{"compound": "diffusion of the pair of substitutional Si and a vacancy on Ni sites along the Σ9 (221)[1-10] symmetric tilt grain boundary in CsCl-type NiAl", "method": "PBEsol", "remark": "not checked against measurements; the defect's lowest form includes an antisite, and might come apart", "point-defect segregation energy from bulk NiAl (negative if exothermic) [eV]": -1.75}